Relaxed structures from a DFT study of the etch step (*O)3Si(OH) + H2O(g) + H2O(g) → (*O)2Si(OH)2 + *OH + H2O(g) (H2O breaking the Si-O back bond, with a second H2O as the proton's relay) on amorphous SiO2 with 1.4 free OH per nm²

They can include metastable forms, forms that only their symmetry keeps from distorting, and reference structures, such as a clean host or a free molecule. Many lattices were held, and may come from another functional. Learned potentials proposed many of the starting structures, and made any amorphous part.

A slab (12 H, 60 O and 29 Si atoms), relaxed in r2SCAN+rVV10 with the first 34 atoms held:
101
Lattice="12.0481 0 0 -0.1842 12.0409 0 0 0 25" pbc="T T F"
H 6.495 8.504 6
H 1.397 2.37 6.221
H 5.891 4.253 6.189
H 11.44 11.547 6.235
O 0.269 11.591 6.618
O 0.771 2.226 6.933
O 8.161 3.645 7.092
H 10.633 4.226 7.212
Si 6.606 3.958 7.436
Si 6.571 8.685 7.449
Si 0.771 0.764 7.654
O 7.192 10.182 7.744
H 2.94 4.14 7.884
Si 9.444 3.98 8.027
O 5.941 2.668 8.148
O 7.549 7.546 8.092
O 5.076 8.57 8.086
O 2.237 0.405 8.21
O 6.488 5.182 8.481
O 9.145 0.083 8.704
O 11.695 0.874 8.784
O 9.067 5.368 8.81
O 3.884 10.753 8.875
O 9.703 2.679 8.951
Si 7.654 6.183 8.968
Si 7.948 10.878 9.001
Si 3.326 0.06 9.347
Si 10.2 1.178 9.301
Si 4.285 9.267 9.312
O 8.806 9.659 9.647
O 2.968 8.441 9.835
O 6.863 11.426 10.101
O 5.329 9.28 10.562
O 2.308 11.819 10.685
Si 2.973 4.307 9.363
O 3.043 5.899 9.531
Si 5.335 2.509 9.631
O 4.479 1.146 9.652
O 4.337 3.708 10.003
O 1.748 3.674 10.241
O 7.354 6.42 10.537
O 6.597 2.621 10.634
Si 2.838 7.049 10.623
O 10.472 1.085 10.869
O 1.391 6.818 11.319
Si 9.111 9.5 11.284
O 9.156 3.238 11.56
O 4.1 7.118 11.659
Si 7.083 11.606 11.678
Si 7.729 2.489 11.751
Si 1.352 3.371 11.799
O 8.993 7.965 11.794
O 10.526 10.13 11.774
O 8.137 0.915 11.855
Si 10.459 2.306 11.923
O 11.792 3.19 11.878
Si 5.042 8.419 11.947
Si 7.703 6.984 12.007
O 7.955 10.316 12.087
Si 2.044 0.32 12.162
O 2.071 1.962 12.24
O 6.439 7.868 12.547
O 0.337 11.896 12.502
O 5.813 11.907 12.646
O 1.721 4.675 12.736
Si 1.212 6.25 12.849
O 4.317 9.411 12.982
Si 11.38 10.734 13.026
O 7.939 5.799 13.083
O 7.173 2.909 13.178
O 2.877 11.696 13.246
O 10.248 1.567 13.326
O 11.803 6.33 13.541
O 0.266 9.558 13.625
O 2.083 7.383 13.662
Si 3.656 10.479 14.001
Si 9.344 0.536 14.222
O 10.302 11.332 14.194
Si 6.291 0.044 14.277
O 7.73 11.694 14.319
Si 1.336 8.612 14.463
Si 7.461 2.604 14.748
Si 8.305 5.495 14.66
O 9.872 5.533 14.883
O 2.557 9.645 14.893
O 4.908 11.137 14.871
O 6.224 1.519 15.003
Si 11.252 6.543 15.113
O 8.797 1.765 15.211
H 6.874 7.169 15.234
O 7.594 4.136 15.28
O 10.102 7.873 15.398
O 7.709 6.784 15.518
H 9.145 7.638 15.533
O 0.43 7.869 15.559
H 10.389 8.722 15.911
H 10.766 10.602 15.865
O 11.839 5.587 16.307
O 10.777 9.976 16.613
H 0.566 5.979 16.715
H 11.707 9.76 16.769

A slab (12 H, 60 O and 29 Si atoms), relaxed in r2SCAN+rVV10 with the first 34 atoms held:
101
Lattice="12.0481 0 0 -0.1842 12.0409 0 0 0 25" pbc="T T F"
H 6.495 8.504 6
H 1.397 2.37 6.221
H 5.891 4.253 6.189
H 11.44 11.547 6.235
O 0.269 11.591 6.618
O 0.771 2.226 6.933
O 8.161 3.645 7.092
H 10.633 4.226 7.212
Si 6.606 3.958 7.436
Si 6.571 8.685 7.449
Si 0.771 0.764 7.654
O 7.192 10.182 7.744
H 2.94 4.14 7.884
Si 9.444 3.98 8.027
O 5.941 2.668 8.148
O 7.549 7.546 8.092
O 5.076 8.57 8.086
O 2.237 0.405 8.21
O 6.488 5.182 8.481
O 9.145 0.083 8.704
O 11.695 0.874 8.784
O 9.067 5.368 8.81
O 3.884 10.753 8.875
O 9.703 2.679 8.951
Si 7.654 6.183 8.968
Si 7.948 10.878 9.001
Si 3.326 0.06 9.347
Si 10.2 1.178 9.301
Si 4.285 9.267 9.312
O 8.806 9.659 9.647
O 2.968 8.441 9.835
O 6.863 11.426 10.101
O 5.329 9.28 10.562
O 2.308 11.819 10.685
Si 2.948 4.307 9.37
O 4.472 1.152 9.648
Si 5.321 2.517 9.626
O 2.975 5.896 9.584
O 4.322 3.718 9.996
O 1.725 3.657 10.237
O 7.317 6.42 10.529
O 6.574 2.628 10.638
Si 2.829 7.07 10.659
O 10.476 1.097 10.873
Si 9.117 9.479 11.297
O 1.408 6.933 11.419
O 9.127 3.249 11.542
Si 7.713 2.484 11.743
O 4.09 7.126 11.692
Si 7.094 11.6 11.673
O 8.137 0.916 11.836
Si 1.315 3.379 11.797
O 8.962 7.935 11.781
O 10.533 10.068 11.848
Si 10.431 2.326 11.922
O 11.754 3.225 11.876
Si 5.037 8.433 11.94
Si 7.652 6.986 12
O 7.966 10.313 12.085
Si 2.033 0.315 12.164
O 2.002 1.957 12.24
O 0.365 11.802 12.545
O 6.428 7.905 12.551
O 5.816 11.891 12.629
O 1.692 4.696 12.721
Si 1.097 6.243 12.866
O 4.293 9.447 12.92
O 7.777 5.772 13.069
Si 11.352 10.705 13.119
O 7.163 2.887 13.177
O 11.569 6.153 13.23
O 2.932 11.773 13.229
O 10.216 1.616 13.34
O 0.175 9.542 13.845
O 1.749 7.308 13.935
Si 3.695 10.529 13.947
Si 9.331 0.571 14.238
O 10.278 11.38 14.22
Si 6.295 0.013 14.258
O 7.731 11.71 14.306
Si 8.041 5.37 14.636
O 9.626 5.097 14.747
Si 10.827 6.191 14.691
Si 1.342 8.727 14.662
Si 7.356 2.56 14.755
O 2.629 9.704 14.83
O 10.121 7.671 14.863
O 4.947 11.09 14.856
O 6.149 1.471 14.986
O 8.733 1.793 15.22
H 9.203 7.606 15.187
O 7.278 4.083 15.31
H 6.789 7.044 15.525
O 7.676 6.675 15.555
O 11.867 5.826 15.862
H 10.384 9.055 16.041
O 0.837 8.332 16.144
H 0.322 6.593 16.197
H 10.691 10.532 16.209
H 0.14 8.924 16.533
O 10.712 9.7 16.697

A slab (12 H, 60 O and 29 Si atoms), relaxed in r2SCAN+rVV10 with the first 34 atoms held:
101
Lattice="12.0481 0 0 -0.1842 12.0409 0 0 0 25" pbc="T T F"
H 6.495 8.504 6
H 1.397 2.37 6.221
H 5.891 4.253 6.189
H 11.44 11.547 6.235
O 0.269 11.591 6.618
O 0.771 2.226 6.933
O 8.161 3.645 7.092
H 10.633 4.226 7.212
Si 6.606 3.958 7.436
Si 6.571 8.685 7.449
Si 0.771 0.764 7.654
O 7.192 10.182 7.744
H 2.94 4.14 7.884
Si 9.444 3.98 8.027
O 5.941 2.668 8.148
O 7.549 7.546 8.092
O 5.076 8.57 8.086
O 2.237 0.405 8.21
O 6.488 5.182 8.481
O 9.145 0.083 8.704
O 11.695 0.874 8.784
O 9.067 5.368 8.81
O 3.884 10.753 8.875
O 9.703 2.679 8.951
Si 7.654 6.183 8.968
Si 7.948 10.878 9.001
Si 3.326 0.06 9.347
Si 10.2 1.178 9.301
Si 4.285 9.267 9.312
O 8.806 9.659 9.647
O 2.968 8.441 9.835
O 6.863 11.426 10.101
O 5.329 9.28 10.562
O 2.308 11.819 10.685
Si 3.068 4.284 9.36
O 3.142 5.878 9.52
O 4.479 1.134 9.642
Si 5.381 2.456 9.633
O 4.434 3.692 10.032
O 1.841 3.615 10.198
O 7.367 6.405 10.545
O 6.701 2.363 10.574
Si 2.868 7.03 10.593
O 10.385 1.055 10.876
O 1.396 6.759 11.222
Si 9.107 9.483 11.258
O 9.149 3.2 11.593
O 10.547 10.106 11.619
O 11.814 3.179 11.723
Si 1.382 3.318 11.734
O 4.083 7.115 11.673
Si 7.042 11.567 11.706
Si 7.723 2.483 11.794
O 9.001 7.963 11.775
Si 10.494 2.297 11.919
Si 7.704 6.999 12.016
Si 5.026 8.421 11.959
O 7.963 10.31 12.082
Si 1.989 0.283 12.15
O 8.156 0.872 12.185
O 2.056 1.921 12.239
O 0.265 11.894 12.424
O 6.439 7.895 12.515
O 5.729 11.885 12.597
O 1.748 4.621 12.664
Si 1.149 6.154 12.716
Si 11.265 10.761 12.921
O 4.247 9.38 12.991
O 6.981 3.072 13.06
O 8.01 5.872 13.123
O 10.367 1.61 13.343
O 11.675 6.094 13.282
O 2.745 11.614 13.258
O 1.851 7.32 13.63
O 0.106 9.589 13.606
Si 9.149 0.57 13.924
O 10.055 11.314 13.918
Si 3.525 10.404 14.017
Si 6.151 0.054 14.261
Si 1.108 8.568 14.389
O 7.558 11.649 14.369
Si 7.315 2.71 14.623
Si 8.136 5.708 14.763
O 4.756 11.151 14.848
O 6.083 1.594 14.862
O 8.636 1.817 14.904
Si 11.322 6.285 14.887
O 2.382 9.53 14.85
O 9.727 6.061 15.076
H 7.763 9.895 15.115
O 7.641 4.186 15.22
O -0.009 7.741 15.322
O 7.178 6.685 15.569
H 7.408 7.654 15.622
O 7.885 9.169 15.743
H 10.469 10.401 15.731
O 0.072 5.205 15.793
H 11.687 4.368 15.976
H 8.748 9.351 16.173
H 10.962 9.081 16.322
O 10.419 9.857 16.53

A slab (12 H, 60 O and 29 Si atoms), relaxed in r2SCAN+rVV10 with the first 34 atoms held:
101
Lattice="12.0481 0 0 -0.1842 12.0409 0 0 0 25" pbc="T T F"
H 6.495 8.504 6
H 1.397 2.37 6.221
H 5.891 4.253 6.189
H 11.44 11.547 6.235
O 0.269 11.591 6.618
O 0.771 2.226 6.933
O 8.161 3.645 7.092
H 10.633 4.226 7.212
Si 6.606 3.958 7.436
Si 6.571 8.685 7.449
Si 0.771 0.764 7.654
O 7.192 10.182 7.744
H 2.94 4.14 7.884
Si 9.444 3.98 8.027
O 5.941 2.668 8.148
O 7.549 7.546 8.092
O 5.076 8.57 8.086
O 2.237 0.405 8.21
O 6.488 5.182 8.481
O 9.145 0.083 8.704
O 11.695 0.874 8.784
O 9.067 5.368 8.81
O 3.884 10.753 8.875
O 9.703 2.679 8.951
Si 7.654 6.183 8.968
Si 7.948 10.878 9.001
Si 3.326 0.06 9.347
Si 10.2 1.178 9.301
Si 4.285 9.267 9.312
O 8.806 9.659 9.647
O 2.968 8.441 9.835
O 6.863 11.426 10.101
O 5.329 9.28 10.562
O 2.308 11.819 10.685
Si 3.069 4.283 9.36
O 3.144 5.877 9.52
O 4.479 1.134 9.641
Si 5.381 2.456 9.633
O 4.434 3.691 10.032
O 1.841 3.616 10.198
O 7.367 6.405 10.545
O 6.701 2.362 10.575
Si 2.869 7.029 10.593
O 10.385 1.055 10.876
O 1.397 6.759 11.221
Si 9.107 9.483 11.257
O 9.15 3.199 11.593
O 10.548 10.105 11.616
O 11.815 3.179 11.724
Si 1.382 3.319 11.735
O 4.084 7.115 11.673
Si 7.041 11.566 11.706
Si 7.723 2.483 11.794
O 9.001 7.964 11.776
Si 10.494 2.296 11.92
Si 7.704 6.999 12.016
Si 5.026 8.421 11.959
Si 1.99 0.284 12.15
O 7.963 10.309 12.082
O 8.156 0.871 12.186
O 2.056 1.922 12.239
O 0.265 11.895 12.423
O 6.44 7.895 12.516
O 5.729 11.886 12.597
O 1.748 4.622 12.664
Si 1.149 6.155 12.715
Si 11.266 10.761 12.918
O 4.247 9.381 12.991
O 6.982 3.071 13.061
O 8.011 5.872 13.123
O 10.368 1.609 13.343
O 11.674 6.096 13.279
O 2.745 11.615 13.258
O 1.852 7.321 13.63
O 0.107 9.589 13.603
Si 9.148 0.569 13.922
O 10.054 11.312 13.915
Si 3.525 10.405 14.017
Si 6.151 0.054 14.262
Si 1.108 8.568 14.389
O 7.558 11.647 14.369
Si 7.317 2.709 14.623
Si 8.138 5.709 14.763
O 2.382 9.53 14.85
O 4.756 11.151 14.848
O 6.085 1.593 14.864
O 8.637 1.814 14.904
Si 11.324 6.285 14.885
O 9.73 6.062 15.075
H 7.722 9.885 15.135
O 7.645 4.185 15.22
O -0.01 7.742 15.32
O 7.18 6.685 15.568
H 7.399 7.657 15.631
H 10.428 10.39 15.705
O 0.077 5.204 15.786
O 7.827 9.179 15.79
H 11.691 4.368 15.973
H 8.701 9.353 16.2
H 10.933 9.083 16.311
O 10.384 9.856 16.51

A slab (12 H, 60 O and 29 Si atoms), relaxed in r2SCAN+rVV10 with the first 34 atoms held:
101
Lattice="12.0481 0 0 -0.1842 12.0409 0 0 0 25" pbc="T T F"
H 6.495 8.504 6
H 1.397 2.37 6.221
H 5.891 4.253 6.189
H 11.44 11.547 6.235
O 0.269 11.591 6.618
O 0.771 2.226 6.933
O 8.161 3.645 7.092
H 10.633 4.226 7.212
Si 6.606 3.958 7.436
Si 6.571 8.685 7.449
Si 0.771 0.764 7.654
O 7.192 10.182 7.744
H 2.94 4.14 7.884
Si 9.444 3.98 8.027
O 5.941 2.668 8.148
O 7.549 7.546 8.092
O 5.076 8.57 8.086
O 2.237 0.405 8.21
O 6.488 5.182 8.481
O 9.145 0.083 8.704
O 11.695 0.874 8.784
O 9.067 5.368 8.81
O 3.884 10.753 8.875
O 9.703 2.679 8.951
Si 7.654 6.183 8.968
Si 7.948 10.878 9.001
Si 3.326 0.06 9.347
Si 10.2 1.178 9.301
Si 4.285 9.267 9.312
O 8.806 9.659 9.647
O 2.968 8.441 9.835
O 6.863 11.426 10.101
O 5.329 9.28 10.562
O 2.308 11.819 10.685
Si 2.978 4.29 9.354
O 3.068 5.884 9.518
Si 5.341 2.506 9.634
O 4.485 1.141 9.652
O 4.335 3.698 10.008
O 1.745 3.632 10.2
O 6.594 2.645 10.645
O 7.395 6.402 10.555
Si 2.864 7.039 10.599
O 10.462 1.075 10.87
O 1.405 6.804 11.267
Si 9.105 9.525 11.279
O 9.17 3.247 11.54
O 4.095 7.118 11.665
O 10.521 10.167 11.727
Si 7.068 11.622 11.683
Si 7.736 2.517 11.756
Si 1.37 3.319 11.762
O 9.014 7.994 11.788
O 8.114 0.938 11.859
Si 10.457 2.298 11.922
O 11.81 3.159 11.873
Si 7.739 7.005 12.018
Si 5.049 8.417 11.952
O 7.947 10.334 12.087
Si 2.026 0.292 12.162
O 2.094 1.932 12.23
O 6.448 7.859 12.525
O 0.311 11.909 12.496
O 5.787 11.923 12.643
O 1.789 4.63 12.664
Si 1.206 6.164 12.748
O 4.308 9.38 13.012
Si 11.33 10.761 13.011
O 8.063 5.886 13.149
O 7.215 2.977 13.189
O 10.21 1.596 13.335
O 11.737 6.133 13.319
O 2.818 11.632 13.257
O 0.214 9.55 13.561
O 1.943 7.301 13.682
Si 3.609 10.433 14.022
O 10.256 11.331 14.147
Si 9.331 0.526 14.231
Si 6.259 0.079 14.278
O 7.693 11.719 14.314
Si 1.198 8.573 14.405
Si 7.534 2.649 14.75
Si 8.275 5.702 14.769
Si 11.418 6.297 14.922
O 2.468 9.549 14.872
O 4.851 11.17 14.864
O 6.25 1.579 14.985
O 9.806 6.157 15.121
O 8.817 1.75 15.25
O 7.824 4.178 15.279
O 0.09 7.772 15.376
H 6.419 6.633 15.594
O 7.37 6.755 15.603
O 0.126 5.125 15.708
H 11.944 4.97 16.658
H 0.077 7.898 17.297
O 11.508 5.053 18.286
O -0.01 7.736 18.252
H 11.641 6.016 18.428
H 10.579 4.884 18.466
H 0.832 8 18.635

A slab (10 H, 59 O and 29 Si atoms), relaxed in r2SCAN+rVV10 with the first 34 atoms held:
98
Lattice="12.0481 0 0 -0.1842 12.0409 0 0 0 25" pbc="T T F"
H 6.495 8.504 6
H 1.397 2.37 6.221
H 5.891 4.253 6.189
H 11.44 11.547 6.235
O 0.269 11.591 6.618
O 0.771 2.226 6.933
O 8.161 3.645 7.092
H 10.633 4.226 7.212
Si 6.606 3.958 7.436
Si 6.571 8.685 7.449
Si 0.771 0.764 7.654
O 7.192 10.182 7.744
H 2.94 4.14 7.884
Si 9.444 3.98 8.027
O 5.941 2.668 8.148
O 7.549 7.546 8.092
O 5.076 8.57 8.086
O 2.237 0.405 8.21
O 6.488 5.182 8.481
O 9.145 0.083 8.704
O 11.695 0.874 8.784
O 9.067 5.368 8.81
O 3.884 10.753 8.875
O 9.703 2.679 8.951
Si 7.654 6.183 8.968
Si 7.948 10.878 9.001
Si 3.326 0.06 9.347
Si 10.2 1.178 9.301
Si 4.285 9.267 9.312
O 8.806 9.659 9.647
O 2.968 8.441 9.835
O 6.863 11.426 10.101
O 5.329 9.28 10.562
O 2.308 11.819 10.685
Si 3.04 4.295 9.376
O 4.468 1.144 9.64
Si 5.366 2.465 9.626
O 3.04 5.883 9.604
O 4.426 3.71 10.022
O 1.823 3.609 10.21
O 6.703 2.345 10.538
O 7.324 6.415 10.532
Si 2.819 7.064 10.662
O 10.397 1.07 10.88
Si 9.13 9.463 11.264
O 1.374 6.882 11.386
O 9.117 3.209 11.6
O 11.778 3.246 11.705
O 4.062 7.139 11.714
O 10.577 10.036 11.676
Si 7.068 11.552 11.7
Si 7.7 2.465 11.773
Si 1.354 3.366 11.756
O 8.971 7.935 11.779
Si 10.483 2.328 11.9
Si 7.65 7.003 12
Si 5.014 8.443 11.954
O 7.99 10.302 12.079
Si 2.001 0.304 12.154
O 8.174 0.868 12.171
O 1.981 1.942 12.242
O 6.423 7.927 12.531
O 0.323 11.804 12.48
O 5.765 11.856 12.598
O 1.757 4.674 12.67
Si 1.095 6.193 12.85
O 4.254 9.446 12.933
O 6.889 3.027 13.007
Si 11.28 10.71 12.998
O 7.833 5.837 13.096
O 2.876 11.758 13.227
O 10.379 1.664 13.347
O 11.616 5.9 13.346
O 0.055 9.539 13.763
Si 9.142 0.589 13.916
O 1.659 7.325 13.881
O 10.053 11.365 13.887
Si 3.602 10.504 13.96
Si 6.198 0.006 14.257
H 11.129 2.837 14.426
O 7.6 11.671 14.391
Si 7.157 2.661 14.58
Si 1.196 8.729 14.626
Si 11.154 5.094 14.702
Si 7.989 5.475 14.688
O 8.572 1.903 14.813
O 11.675 3.573 14.762
O 2.496 9.696 14.804
O 6.001 1.527 14.851
O 9.563 5.196 14.87
O 4.841 11.102 14.861
O 7.181 4.143 15.221
H 7.597 7.572 15.403
O 7.422 6.656 15.627
O 11.89 5.84 15.966
O 0.631 8.417 16.093
H 0.294 7.51 16.212
H 0.099 5.25 16.681

A slab (10 H, 59 O and 29 Si atoms), relaxed in r2SCAN+rVV10 with the first 34 atoms held:
98
Lattice="12.0481 0 0 -0.1842 12.0409 0 0 0 25" pbc="T T F"
H 6.495 8.504 6
H 1.397 2.37 6.221
H 5.891 4.253 6.189
H 11.44 11.547 6.235
O 0.269 11.591 6.618
O 0.771 2.226 6.933
O 8.161 3.645 7.092
H 10.633 4.226 7.212
Si 6.606 3.958 7.436
Si 6.571 8.685 7.449
Si 0.771 0.764 7.654
O 7.192 10.182 7.744
H 2.94 4.14 7.884
Si 9.444 3.98 8.027
O 5.941 2.668 8.148
O 7.549 7.546 8.092
O 5.076 8.57 8.086
O 2.237 0.405 8.21
O 6.488 5.182 8.481
O 9.145 0.083 8.704
O 11.695 0.874 8.784
O 9.067 5.368 8.81
O 3.884 10.753 8.875
O 9.703 2.679 8.951
Si 7.654 6.183 8.968
Si 7.948 10.878 9.001
Si 3.326 0.06 9.347
Si 10.2 1.178 9.301
Si 4.285 9.267 9.312
O 8.806 9.659 9.647
O 2.968 8.441 9.835
O 6.863 11.426 10.101
O 5.329 9.28 10.562
O 2.308 11.819 10.685
Si 2.95 4.305 9.368
O 4.473 1.151 9.648
Si 5.323 2.516 9.627
O 2.98 5.894 9.579
O 4.323 3.716 9.997
O 1.726 3.651 10.23
O 7.329 6.421 10.533
O 6.577 2.628 10.636
Si 2.831 7.067 10.653
O 10.473 1.098 10.874
Si 9.114 9.487 11.293
O 1.406 6.929 11.405
O 9.131 3.251 11.539
Si 7.716 2.488 11.743
O 4.089 7.125 11.691
Si 7.088 11.602 11.675
O 8.132 0.918 11.842
Si 1.325 3.372 11.792
O 8.968 7.946 11.796
O 10.532 10.084 11.812
Si 10.434 2.325 11.926
O 11.764 3.217 11.881
Si 5.037 8.432 11.942
Si 7.661 6.99 12.004
O 7.959 10.313 12.085
Si 2.027 0.314 12.162
O 2.021 1.957 12.237
O 0.347 11.831 12.529
O 6.427 7.898 12.552
O 5.804 11.894 12.624
O 1.712 4.694 12.707
Si 1.105 6.234 12.849
O 4.292 9.438 12.93
O 7.809 5.787 13.083
Si 11.338 10.723 13.092
O 7.165 2.901 13.174
O 11.577 6.115 13.218
O 2.905 11.745 13.236
O 10.206 1.631 13.349
O 0.182 9.546 13.768
O 1.729 7.309 13.924
Si 3.679 10.513 13.959
Si 9.324 0.566 14.235
O 10.253 11.373 14.175
Si 6.28 0.021 14.254
O 7.713 11.715 14.304
Si 8.085 5.374 14.643
Si 1.307 8.741 14.634
O 9.663 5.05 14.75
Si 10.93 6.057 14.719
Si 7.357 2.568 14.752
O 2.621 9.674 14.848
O 4.931 11.098 14.857
O 6.138 1.486 14.976
O 10.395 7.555 15.125
O 8.723 1.788 15.222
O 7.298 4.096 15.309
H 9.477 7.588 15.442
H 6.934 7.143 15.45
O 7.771 6.686 15.57
O -0.013 5.513 15.767
H 11.81 8.341 16.113
O 0.731 8.415 16.114
H 0.564 6.181 16.159

A slab (10 H, 59 O and 29 Si atoms), relaxed in r2SCAN+rVV10 with the first 34 atoms held:
98
Lattice="12.0481 0 0 -0.1842 12.0409 0 0 0 25" pbc="T T F"
H 6.495 8.504 6
H 1.397 2.37 6.221
H 5.891 4.253 6.189
H 11.44 11.547 6.235
O 0.269 11.591 6.618
O 0.771 2.226 6.933
O 8.161 3.645 7.092
H 10.633 4.226 7.212
Si 6.606 3.958 7.436
Si 6.571 8.685 7.449
Si 0.771 0.764 7.654
O 7.192 10.182 7.744
H 2.94 4.14 7.884
Si 9.444 3.98 8.027
O 5.941 2.668 8.148
O 7.549 7.546 8.092
O 5.076 8.57 8.086
O 2.237 0.405 8.21
O 6.488 5.182 8.481
O 9.145 0.083 8.704
O 11.695 0.874 8.784
O 9.067 5.368 8.81
O 3.884 10.753 8.875
O 9.703 2.679 8.951
Si 7.654 6.183 8.968
Si 7.948 10.878 9.001
Si 3.326 0.06 9.347
Si 10.2 1.178 9.301
Si 4.285 9.267 9.312
O 8.806 9.659 9.647
O 2.968 8.441 9.835
O 6.863 11.426 10.101
O 5.329 9.28 10.562
O 2.308 11.819 10.685
Si 3.037 4.291 9.377
O 4.466 1.145 9.641
Si 5.366 2.467 9.626
O 3.025 5.879 9.607
O 4.427 3.713 10.02
O 1.826 3.592 10.208
O 6.703 2.344 10.537
O 7.325 6.415 10.532
Si 2.818 7.064 10.662
O 10.395 1.071 10.88
Si 9.125 9.457 11.263
O 1.376 6.902 11.393
O 9.114 3.207 11.602
O 11.778 3.241 11.695
O 4.066 7.134 11.708
O 10.575 10.031 11.676
Si 7.068 11.55 11.7
Si 7.698 2.464 11.774
Si 1.351 3.363 11.756
O 8.972 7.932 11.779
Si 10.482 2.329 11.904
Si 5.02 8.436 11.949
Si 7.652 6.995 12.004
O 7.99 10.3 12.078
Si 2.001 0.303 12.153
O 8.169 0.866 12.17
O 1.977 1.937 12.247
O 6.427 7.926 12.528
O 0.33 11.785 12.487
O 5.764 11.847 12.602
O 1.765 4.68 12.652
Si 1.084 6.188 12.843
O 4.251 9.434 12.93
O 6.882 3.02 13.007
Si 11.268 10.711 12.994
O 7.83 5.831 13.098
O 2.874 11.749 13.228
O 10.378 1.652 13.345
O 11.614 5.906 13.332
O 0.034 9.526 13.771
Si 9.143 0.592 13.918
O 1.654 7.329 13.885
O 10.052 11.358 13.895
Si 3.62 10.505 13.95
Si 6.205 0.005 14.259
O 7.604 11.666 14.392
H 11.149 2.871 14.455
Si 7.153 2.661 14.581
Si 1.209 8.745 14.579
O 11.737 3.597 14.72
Si 11.186 5.111 14.733
Si 8.015 5.454 14.687
O 8.568 1.901 14.812
O 9.576 5.129 14.832
O 2.513 9.689 14.809
O 6.001 1.522 14.854
O 4.847 11.096 14.863
O 7.171 4.141 15.219
H 7.775 7.543 15.481
O 7.473 6.645 15.633
O 11.872 5.81 16.006
H -0.04 6.77 16.055
O 0.58 8.44 16.058
H 1.186 8.484 16.803

A slab (10 H, 59 O and 29 Si atoms), relaxed in r2SCAN+rVV10 with the first 34 atoms held:
98
Lattice="12.0481 0 0 -0.1842 12.0409 0 0 0 25" pbc="T T F"
H 6.495 8.504 6
H 1.397 2.37 6.221
H 5.891 4.253 6.189
H 11.44 11.547 6.235
O 0.269 11.591 6.618
O 0.771 2.226 6.933
O 8.161 3.645 7.092
H 10.633 4.226 7.212
Si 6.606 3.958 7.436
Si 6.571 8.685 7.449
Si 0.771 0.764 7.654
O 7.192 10.182 7.744
H 2.94 4.14 7.884
Si 9.444 3.98 8.027
O 5.941 2.668 8.148
O 7.549 7.546 8.092
O 5.076 8.57 8.086
O 2.237 0.405 8.21
O 6.488 5.182 8.481
O 9.145 0.083 8.704
O 11.695 0.874 8.784
O 9.067 5.368 8.81
O 3.884 10.753 8.875
O 9.703 2.679 8.951
Si 7.654 6.183 8.968
Si 7.948 10.878 9.001
Si 3.326 0.06 9.347
Si 10.2 1.178 9.301
Si 4.285 9.267 9.312
O 8.806 9.659 9.647
O 2.968 8.441 9.835
O 6.863 11.426 10.101
O 5.329 9.28 10.562
O 2.308 11.819 10.685
Si 2.951 4.304 9.368
O 4.473 1.151 9.648
Si 5.324 2.515 9.626
O 2.981 5.893 9.58
O 4.324 3.716 9.997
O 1.727 3.65 10.229
O 7.332 6.418 10.535
O 6.578 2.625 10.635
Si 2.832 7.067 10.653
O 10.471 1.097 10.875
Si 9.115 9.486 11.292
O 1.407 6.929 11.405
O 9.131 3.249 11.54
Si 7.715 2.486 11.743
O 4.09 7.124 11.69
Si 7.087 11.6 11.675
O 8.131 0.916 11.848
Si 1.325 3.372 11.791
O 8.97 7.945 11.795
O 10.534 10.084 11.809
Si 10.434 2.324 11.926
O 11.764 3.216 11.878
Si 5.037 8.431 11.941
Si 7.663 6.99 12.006
O 7.96 10.313 12.085
Si 2.027 0.313 12.162
O 2.02 1.957 12.238
O 0.348 11.83 12.529
O 6.428 7.898 12.551
O 5.802 11.89 12.624
O 1.712 4.693 12.707
Si 1.105 6.233 12.848
O 4.291 9.437 12.93
O 7.811 5.791 13.091
Si 11.337 10.722 13.089
O 7.163 2.904 13.173
O 11.578 6.113 13.217
O 2.906 11.747 13.235
O 10.208 1.63 13.349
O 0.178 9.543 13.766
O 1.727 7.307 13.926
Si 3.678 10.512 13.957
Si 9.321 0.563 14.23
O 10.249 11.37 14.171
Si 6.278 0.017 14.253
O 7.71 11.71 14.306
Si 8.09 5.369 14.648
Si 1.305 8.741 14.634
Si 7.355 2.565 14.749
O 9.667 5.04 14.749
Si 10.934 6.047 14.719
O 2.617 9.675 14.844
O 4.929 11.095 14.857
O 6.136 1.483 14.972
O 10.402 7.543 15.135
O 8.72 1.784 15.217
O 7.299 4.091 15.31
H 6.946 7.125 15.503
H 9.485 7.576 15.452
O 7.791 6.674 15.591
O -0.005 5.5 15.764
H 11.811 8.331 16.114
O 0.732 8.417 16.116
H 0.574 6.167 16.153
